crystal, functional, remark, thermochemical threshold at 0 K [eV]
the gas-phase dissociative ionization e⁻ + ZnHPh → ZnH⁺ + Ph + 2 e⁻, CCSD(T)//ωB97X-D3(BJ), not checked against measurements, 11.57